Simulation summary

Calculations on the reaction Ru(cymene)(chd) → Ru(cymene)* + chd* (Ru(cymene)(chd) = (1,3-cyclohexadiene)(p-cymene)ruthenium) at a full inhibitor layer of butanethiol (bound by BuSH → C4H9S* + ½ H2; 5.7 per nm²), less one molecule per cell, on bare ruthenium(0001) (1.57 nm² surface unit cell, gas-phase pressure of 10 Pa) with transition-state theory on rev-vdW-DF2//r²SCAN+rVV10 (remark: not checked against measurements; from a constrained structure, not a true saddle; with estimated vibrations) yield a lg(k/s⁻¹) for the reaction starting from the adsorbed state, 250 °C of -46.7.
With transition-state theory on optB88-vdW//r²SCAN+rVV10, we obtain for the reaction O-H* + HfCl4 → O-HfCl3* + HCl at a full inhibitor layer of aniline (bound by aniline + OH* → C6H6N* + H2O; 4.5 per nm²) on amorphous Al₂O₃ surface with an OH density of 7.2 nm⁻² (1.11 nm² surface unit cell, gas-phase pressure of 10 Pa) (remark: not checked against measurements; from a constrained structure, not a true saddle; one patch of a glass that a learned potential made; other bonds change too; the slab has a lower form; with estimated vibrations) a lg(k/s⁻¹) for the reaction starting from the adsorbed state, 250 °C of -36.4.
Calculations on the reaction Hf(NMe2)4 → HfC8H24N4(H)* (in which the surface's O-H bond parts, with what it took from the surface in brackets; Hf(NMe2)4 = tetrakis(dimethylamido)hafnium) at a full inhibitor layer of butylamine (bound by BuNH2 + OH* → C4H10N* + H2O; 4.2 per nm²), less one molecule per cell, on amorphous HfO2 with 6.7 OH per nm² (1.19 nm² cell, gas at 10 Pa) with transition-state theory on HSE06-D3(BJ)//r²SCAN+rVV10 (remark: not checked against measurements; from a constrained structure, not a true saddle; one patch of a glass that a learned potential made; the top may be a constrained point on the way into the layer; with estimated vibrations) yield a lg(k/s⁻¹) for the reaction starting from the adsorbed state, 250 °C of -1.2.
Calculations on the reaction CF3COOH → C2HO2F3(CH3)* (in which the surface's Si-C bond parts, with what it took from the surface in brackets) on SiOCH, modeled as methylated amorphous SiO₂ with 2.8 Si-CH₃ and 1.4 OH per nm² (1.45 nm² surface unit cell, gas-phase pressure of 10 Pa) with transition-state theory on HSE06-D3(BJ)//r²SCAN+rVV10 (remark: r2SCAN+rVV10 missed its lab check on sticking probabilities; one patch of a glass that a learned potential made; the slab may have a lower form; with estimated vibrations) yield a lg(k/s⁻¹) for the reaction starting from the adsorbed state, 250 °C of -15.6.
With transition-state theory on rev-vdW-DF2//r²SCAN+rVV10, we obtain for the reaction N-H* + Ru(dmpd)2 → N-Ru(dmpd)* + Hdmpd (Ru(dmpd)2 = bis(2,4-dimethylpentadienyl)ruthenium) at a full inhibitor layer of acetylacetone (enol) (bound by Hacac + NH2* → C5H7O2* + NH3; 3.4 per nm²) on a-Si₃N₄ with 4.3 NH₂/nm² and 4.3 NH/nm² (1.16 nm² surface unit cell, gas-phase pressure of 10 Pa) (remark: not checked against measurements; from a constrained structure, not a true saddle; its edge-sharing tetrahedra may be unusually reactive; one patch of a glass that a learned potential made; the slab has a lower form; with estimated vibrations) a lg(k/s⁻¹) for the reaction starting from the adsorbed state, 250 °C of -79.3.
Calculations on the reaction RuCpEt(CO)2 → Ru(C5H5)Et(CO)* + CO (RuCpEt(CO)2 = dicarbonyl(cyclopentadienyl)(ethyl)ruthenium) on hydroxylated m-ZrO₂(1̄11), bridging OH coverage 4.5 nm⁻² (1.33 nm² surface unit cell, gas-phase pressure of 10 Pa) with transition-state theory on ωB97M-V//r²SCAN+rVV10 (remark: r2SCAN+rVV10 missed its lab check on sticking probabilities; with estimated vibrations) yield a lg(k/s⁻¹) for the reaction starting from the adsorbed state, 250 °C of -3.4.
With transition-state theory on rev-vdW-DF2//r²SCAN+rVV10, we obtain for the reaction HfCp(NMe2)3 → Hf(C5H5)(NMe2)2* + NMe2* (HfCp(NMe2)3 = (cyclopentadienyl)tris(dimethylamido)hafnium) at a full inhibitor layer of 1-hexyne (bound by BuCCH → C6H9* + ½ H2; 5.4 per nm²), less one molecule per cell, on bare W(110) (1.48 nm² cell, gas at 10 Pa) (remark: not checked against measurements; from a constrained structure, not a true saddle; with estimated vibrations) a lg(k/s⁻¹) for the reaction starting from the adsorbed state, 250 °C of -50.5.
With transition-state theory on optB88-vdW//r²SCAN+rVV10, we obtain for the reaction HfCp(NMe2)3 → Hf(C5H5)(NMe2)2* + NMe2* (HfCp(NMe2)3 = (cyclopentadienyl)tris(dimethylamido)hafnium) at a full inhibitor layer of 1-octanethiol (bound by OctSH → C8H17S* + ½ H2; 6.1 per nm²), less one molecule per cell, on bare copper(111) (1.48 nm² surface unit cell, gas-phase pressure of 10 Pa) (remark: not checked against measurements; a lower path may exist; a surface atom is drawn up, over an unknown barrier; an inhibitor lifts off the surface, over an unknown barrier; from a constrained structure, not a true saddle; includes a rearrangement of the surface; the inhibitors move aside, over an unknown barrier; with estimated vibrations) a lg(k/s⁻¹) for the reaction starting from the adsorbed state, 250 °C of -56.2.
Calculations on the reaction MoCl5 → MoCl4* + Cl* at a full inhibitor layer of trimethoxy(propyl)silane (bound by Si(nPr)(OMe)3 + H* → SiC5H13O2* + CH4O; 2.0 per nm²) on amorphous TiO₂ surface with an OH density of 4.1 nm⁻² (1.46 nm² surface unit cell, gas-phase pressure of 10 Pa) with transition-state theory on HSE06-D3(BJ)//r²SCAN+rVV10 (remark: not checked against measurements; from a constrained structure, not a true saddle; one patch of a glass that a learned potential made; the true top may be higher; with estimated vibrations) yield a lg(k/s⁻¹) for the reaction starting from the adsorbed state, 400 °C of 13.1, a log10(k_rev/s⁻¹) at 400 °C of 6.3 and a log10 of the forward turnover frequency in s⁻¹ at 400 °C, neglecting the reverse reaction of 4.1.
With transition-state theory on HSE06-D3(BJ)//r²SCAN+rVV10, we obtain for the reaction HfCl4 → HfCl3* + Cl* at a full inhibitor layer of butanethiol (bound by BuSH + OH* → C4H9S* + H2O; 5.7 per nm²), less one molecule per cell, on wurtzite CoO(0001) with 5.7 bridging OH per nm² (a model of cobalt's native oxide) (1.40 nm² cell, gas at 10 Pa) (remark: not checked against measurements; from a constrained structure, not a true saddle; the top may be a constrained point on the way into the layer; with estimated vibrations) a lg(k/s⁻¹) for the reaction starting from the adsorbed state, 250 °C of -3.5.
With transition-state theory on optB88-vdW//r²SCAN+rVV10, we obtain for the reaction SiMe3(OMe) → C4H11OSi* + H* (by C-H scission, with the H going to the surface's N; SiMe3(OMe) = methoxytrimethylsilane) on TiN (100), bare (1.16 nm² surface unit cell, gas-phase pressure of 10 Pa) (remark: r2SCAN+rVV10 missed its lab check on sticking probabilities; with estimated vibrations) a lg(k/s⁻¹) for the reaction starting from the adsorbed state, 250 °C of 3.4.
With transition-state theory on HSE06-D3(BJ)//r²SCAN+rVV10, we obtain for the reaction [C2H3O2]* + MoO2Cl2 → Cl* + [C2H3O2]MoO2Cl* at a full inhibitor layer of acetic acid (bound by AcOH + OH* → C2H3O2* + H2O; 3.9 per nm²), less one molecule per cell, on amorphous Ta₂O₅ surface with an OH density of 4.7 nm⁻² (1.27 nm² surface unit cell, gas-phase pressure of 10 Pa) (remark: not checked against measurements; one patch of a glass that a learned potential made; the slab has a lower form; with estimated vibrations) a lg(k/s⁻¹) for the reaction starting from the adsorbed state, 400 °C of 6.7.